DFT results

[r2SCAN on HSE06 geometries] wurtzite AlN, Al-site Tc, charge -2, spin 2, about Cs symmetry, nucleus: Al with 4 N at 1.81 to 1.90 Å, 3.24 Å from the atom with the most spin: quadrupole coupling eQVzz/h of ²⁷Al = -5.00 MHz, net spin on the atom (in its Voronoi cell) = 0.015 electrons
[r2SCAN on HSE06 geometries] corundum (Al2O3), Al-site Y adjacent to Al-site Hf, charge 0, spin 1/2, about C3 symmetry, nucleus: Al with 6 O at 1.82 to 1.99 Å, 2.9 Å from the atom with the most spin, mean of 3 alike: quadrupole coupling eQVzz/h of ²⁷Al = 3.64 MHz, net spin on the atom (in its Voronoi cell) = 0.002 electrons